Calculated properties

r²SCAN+U shifted to the HSE06 gap predicts that HoFeTeO6 [P-31c] (remark: 4f levels left out) has a direct optical absorption onset E_onset at 1 μm⁻¹ of 3.93 eV, a calculated E_onset − Eg of 0.05 eV, a direct optical absorption onset E_onset at 10 μm⁻¹ of 4.58 eV, an α at 589 nm (direct transitions only) of 0.00 per μm and an ideal solar cell efficiency for a 0.5 μm thick absorber with direct absorption only of 0.1 %. DFT-r2SCAN predicts that ScZnSn [P63/mmc] has a ΔEf of -0.51 eV atom⁻¹.